Calculated properties

We ran PBEsol on rescaled r²SCAN geometries on an isolated [100] nanowire with a diameter of 1.02 nm, made of titanium trialuminide (Al3Ti) (I4/mmm) (tI8 D0₂₂ lattice, 20 atoms per period, as Al15Ti5, at 300 K, current parallel to the wire) (remark: not checked against measurements; functionals differ widely on its moments) and found that its ballistic conductance Gb is 5.17 G₀, its conductance per unit cross-section in the ballistic limit is 0.491 ×10¹⁵ S/m², its ballistic G/A as a fraction of the bulk value is 0.893, its bulk-normalized conductivity (CRTA, same τ as bulk) is 0.457 and its percentage of ballistic conductance carried by majority-spin electrons is 44 %.